According to r2SCAN+U, NaFe(SO₄)F·2H₂O [P2₁/m] has a 2p orbital population per O atom (occupied states) of 5.0, a VBM-referenced center of mass of the occupied O 2p partial DOS of -5.09 eV, a 2p orbital population per F atom (occupied states) of 5.8 and a VBM-referenced center of mass of the occupied F 2p partial DOS of -5.37 eV.